DFT results

Crystal; System; Method; Wiberg bond index between Pt and the ligand's sulphuryl O; Pt–OH Wiberg bond index; Smallest Wiberg bond order among the Pt–OH2 bonds; max. WBI(Pt–OH2)
aqueous [Pt(SO4)(OH)(H2O)2]⁻; "square planar, singlet, ligand bound by 1 sulfuryl O; ligand, in any protonation state: sulfate"; ωB97M-V/SMD//B3LYP-D4 with no outer waters; 0.43; 0.54; 0.29; 0.32